V3Se3S [Cm] by r²SCAN (remark: doubtful: the cells may be in different spin or electronic states, so their differences needn't come from the stated change) -> density of electronic states g(E) within roughly 0.4 eV on either side of the Fermi level 0.464 states/eV per atom, spin polarization P close to the Fermi level 97.18 %, maximum local spin moment 2.286 μ_B
ZrTiCo2Ni12 [I4/mmm] by GGA-PBEsol -> K0 212 GPa